Simulation summary

Ba<sub>2</sub>CaSiO<sub>5</sub> [P-42m]
functional: LDA
mean electronic relative permittivity: 3.563
long-wavelength refractive index (mean over directions): 1.888
birefringence (extraordinary less ordinary index): -0.002

cubic BaZrO<sub>3</sub>
functional: PBEsol
mean electronic relative permittivity: 4.933
long-wavelength refractive index (mean over directions): 2.221
birefringence (extraordinary less ordinary index): 0.000
experiment: electronic permittivity 4